Simulation summary

silicon aluminum oxide glass (Al/(Si+Al) = 0.29) by r²SCAN (remark: a learned potential made the glass) -> formation energy -2.949 eV/atom
amorphous Mg50Si36Y14 oxide by HSE06 (remark: a learned potential made the glass) -> calculated gap with tail states 5.35 eV
Si-Te-Se glass (27 at.% Te and 26 at.% Se, balance Si) by r²SCAN with HSE06's shift (remark: a learned potential made the glass) -> refractive index at 1550 nm 2.713
AlLaON glass (39.8 at.% Al, 4.9 at.% La, 31.5 at.% O and 23.8 at.% N) by r²SCAN+rVV10 (remark: a learned potential made the glass) -> density 3.619 g/cm³, Young's modulus 170 GPa, mean coordination of the cations 4.47, mean bond length 1.964 Å, formation energy -2.41 eV/atom
tantalum yttrium hafnium silicon oxide glass (Y/(Ta+Y+Hf+Si) = 0.3, Hf/(Ta+Y+Hf+Si) = 0.2, Si/(Ta+Y+Hf+Si) = 0.19) by r²SCAN with HSE06's shift (remark: a learned potential made the glass) -> calculated Tauc gap 5.12 eV, refractive index at 633 nm 1.946
tin hafnium aluminum oxide glass (Hf/(Sn+Hf+Al) = 0.23, Al/(Sn+Hf+Al) = 0.21) by r²SCAN+rVV10 (remark: a learned potential made the glass) -> density 6.675 g/cm³, Young's modulus 133 GPa, mean coordination of the cations 5.70, mean bond length 2.029 Å, formation energy -2.47 eV/atom
tin aluminum indium oxide glass (Al/(Sn+Al+In) = 0.3, In/(Sn+Al+In) = 0.18) by r²SCAN+rVV10 (remark: a learned potential made the glass) -> density 5.875 g/cm³, Young's modulus 135 GPa, mean coordination of the cations 5.48, mean bond length 2.019 Å, formation energy -2.15 eV/atom
bismuth lead oxide glass (Pb/(Bi+Pb) = 0.5) by r²SCAN with HSE06's shift (remark: a learned potential made the glass) -> calculated Tauc gap 2.85 eV, refractive index at 633 nm 2.334
zirconium aluminum niobium yttrium oxide glass (Al/(Zr+Al+Nb+Y) = 0.26, Nb/(Zr+Al+Nb+Y) = 0.23, Y/(Zr+Al+Nb+Y) = 0.15) by r²SCAN+rVV10 (remark: a learned potential made the glass) -> density 4.850 g/cm³, Young's modulus 122 GPa, mean coordination of the cations 5.95, mean bond length 2.072 Å, formation energy -3.39 eV/atom
Hf-Ti-O glass (cation ratio Hf:Ti = 67:33) by r²SCAN (remark: a learned potential made the glass) -> static dielectric constant 22.3
amorphous Ga30As11Se59 by r²SCAN with HSE06's shift (remark: a learned potential made the glass; this method failed a lab check: Tauc gap, between like materials) -> calculated Tauc gap 1.66 eV
Ge-Se-Si glass (38 at.% Se and 22 at.% Si, balance Ge) by r²SCAN+rVV10 (remark: a learned potential made the glass) -> density 4.216 g/cm³, Young's modulus 44.6 GPa, mean coordination 3.25, mean bond length 2.410 Å, formation energy -0.0852 eV/atom
silicon magnesium zirconium oxide glass (Mg/(Si+Mg+Zr) = 0.22, Zr/(Si+Mg+Zr) = 0.15) by r²SCAN with HSE06's shift (remark: a learned potential made the glass) -> calculated Tauc gap 6.00 eV, refractive index at 633 nm 1.613
amorphous Zr57Hf32Al11 oxide by r²SCAN+rVV10 (remark: a learned potential made the glass) -> density 6.590 g/cm³, Young's modulus 146 GPa, mean coordination of the cations 6.25, mean bond length 2.094 Å, formation energy -3.64 eV/atom
hafnium silicon aluminum oxide glass (Si/(Hf+Si+Al) = 0.17, Al/(Hf+Si+Al) = 0.12) by r²SCAN with HSE06's shift (remark: a learned potential made the glass) -> calculated Tauc gap 5.65 eV, refractive index at 633 nm 1.950
yttrium silicon zirconium oxide glass (Si/(Y+Si+Zr) = 0.29, Zr/(Y+Si+Zr) = 0.26) by r²SCAN (remark: a learned potential made the glass) -> static dielectric constant 15.4
amorphous Si65Ba35 oxynitride with 54% N by r²SCAN with HSE06's shift (remark: a learned potential made the glass) -> calculated Tauc gap 4.01 eV, refractive index at 633 nm 1.883
tantalum scandium zirconium oxide glass (Sc/(Ta+Sc+Zr) = 0.15, Zr/(Ta+Sc+Zr) = 0.15) by r²SCAN with HSE06's shift (remark: a learned potential made the glass) -> calculated Tauc gap 4.77 eV, refractive index at 633 nm 2.132
amorphous La53Zr24Y23 oxide by r²SCAN+rVV10 (remark: a learned potential made the glass) -> density 5.949 g/cm³, Young's modulus 104 GPa, mean coordination of the cations 6.53, mean bond length 2.358 Å, formation energy -3.73 eV/atom
amorphous Al72Sr17Ca11 oxynitride with 12% N by r²SCAN with HSE06's shift (remark: a learned potential made the glass) -> calculated Tauc gap 4.81 eV, refractive index at 633 nm 1.732
amorphous As42Sb6Se52 by r²SCAN with HSE06's shift (remark: a learned potential made the glass) -> refractive index at 1550 nm 3.015
silicon aluminum phosphorus oxide glass (Al/(Si+Al+P) = 0.37, P/(Si+Al+P) = 0.11) by r²SCAN (remark: a learned potential made the glass) -> static dielectric constant 5.11
SiAlON glass (28.6 at.% Si, 12.3 at.% Al, 26 at.% O and 33.1 at.% N) by r²SCAN with HSE06's shift (remark: a learned potential made the glass) -> calculated Tauc gap 4.90 eV, refractive index at 633 nm 1.848
amorphous Hf64Si25Al11 oxide by r²SCAN with HSE06's shift (remark: a learned potential made the glass) -> calculated Tauc gap 5.82 eV, refractive index at 633 nm 1.913